DFT results

We ran r2SCAN+rVV10 with HSE06 band edges on P4/nmm BiOI(001) on I4/mmm Ca4As2O(001) and found that its valence band discontinuity ΔEv (positive if higher in BiOI) is -2.04 eV and its conduction band discontinuity ΔEc (positive if higher in BiOI) is -1.89 eV. We ran r2SCAN+rVV10 with HSE06 band edges on the orthorhombic barium zinc fluoride (010)/tetragonal copper indium sulfide (101) heterojunction and found that its valence band discontinuity ΔEv (positive if higher in BaZnF4) is -3.73 eV and its conduction band discontinuity ΔEc (positive if higher in BaZnF4) is 2.25 eV. When Fm-3m MgSe(100) on R3m BaTiO3(11-20) is calculated with r2SCAN+rVV10 with HSE06 band edges, the valence band discontinuity ΔEv (positive if higher in MgSe) is 2.85 eV and the conduction band discontinuity ΔEc (positive if higher in MgSe) is 1.72 eV. When the tetragonal KAgO(110)/titanium dioxide (101) [I4_1/amd] heterojunction is calculated with r2SCAN+rVV10 with HSE06 band edges, the valence band discontinuity ΔEv (positive if higher in KAgO) is 0.0606 eV and the conduction band discontinuity ΔEc (positive if higher in KAgO) is -0.572 eV.